Calculated properties

When gallium-site magnesium adjacent to the lithium interstitial in GaAs (gallium(III) arsenide) (charge 0, atom: As with 3 Ga at 2.45 to 2.46 Å, 1 Li at 2.48 Å and 1 Mg at 2.60 Å, 2.5 Å from the defect) is calculated with PBEsol ΔSCF on r2SCAN geometries (remark: such values missed their lab check; one k-point can split like atoms by about 0.3 eV), the As 3d core-level shift relative to the perfect crystal is -0.24 eV.
We ran PBEsol ΔSCF on r2SCAN geometries on boron-site scandium in cubic boron arsenide (charge 0, atom: As with 4 B at 2.07 to 2.11 Å and 1 Sc at 3.10 Å, 3.1 Å from the defect) (remark: such values missed their lab check; one k-point can split like atoms by about 0.3 eV) and found that its As 3d core-level shift relative to the perfect crystal is 0.25 eV.